Simulation summary

Compound  Space group  System  Method  Ionization potential [eV]  measured
CsNaMoO₄·2H₂O  P2₁2₁2₁, No. 19  (010) surface plane, terminated by half a plane of O, with H, half a plane of O and MoOH beneath, from the bulk band edges  r²SCAN  7.03  -
gold(III) phosphate  C2/c, No. 15  (001) surface plane, terminated by half a plane of Au, with O beneath, from the bulk band edges  HSE  7.68  -
La₃Si₆N₁₁  P4bm, No. 100  (111) surface plane, terminated by half a plane of N, with La beneath, from the bulk band edges  HSE  6.11  -
cinnabar-type HgSe  P3221  (10-10) surface, ending in Se over Hg, from the bulk band edges  r2SCAN+rVV10  5.65  HgSe (F-43m): ionisation energy 5.8 eV (photoelectric threshold)
Na₂BaAl₄Si₄O₁₆  Iba2, No. 45  (100) surface plane, terminated by O (out of AlO₃), with Si, AlO₂ (out of AlO₃) and 2 O beneath, from the bulk band edges  HSE  9.25  -
BaNiO₂  Cmcm, No. 63  (111) surface plane, terminated by half a plane of Ba, with O beneath, from the bulk band edges  r2SCAN+U  3.29  -
Zn5SeS4  I-4m2  (001) surface, ending in half a plane of Zn over S, Zn, S, Zn, S, Zn and S, from the bulk band edges  r²SCAN  5.72  -
CsTl  Fddd  (011) surface, ending in Cs over Cs and Cs, from the bulk band edges  r²SCAN  1.82  -
Sc2Se3  Fddd  (010) surface, ending in Sc2Se3 over Sc2Se3, from the bulk band edges  r²SCAN  5.49  -
Sr₂GaNbO₆  I4/m, No. 87  (001) surface plane, GaNbO₄-terminated, with Sr₂O₂ beneath, from the bulk band edges  HSE  7.11  -
olivine Mn₂GeS₄  -  (010) surface plane, MnGeS₂-terminated, with S beneath, from the bulk band edges  r²SCAN  5.43  -
MoO(PO₄)  Cc, No. 9  (010) surface plane, terminated by 2 O (out of MoO₂), with Mo (out of MoO₂) and O beneath, from the bulk band edges  r2SCAN+U  7.39  -
Cd4ZnSe5  R3m  (01-120) surface, ending in Cd4ZnSe5 over Cd4ZnSe5, from the bulk band edges  r2SCAN+rVV10  5.97  -
ZnInGaTe₃S  P1, No. 1  (001) surface plane, terminated by half a plane of Ga, with Te beneath, from the bulk band edges  HSE  6.05  -
CaFe₂(P₂O₇)₂  P1̄, No. 2  (001) surface plane, terminated by half a plane of CaFe, with O beneath, from the bulk band edges  r2SCAN+U  6.94  -
Ga₂AlAsTe₃  Cm, No. 8  (010) surface plane, Ga₂AlAsTe₃-terminated, with Ga₂AlAsTe₃ beneath, from the bulk band edges  r2SCAN+rVV10  4.67  -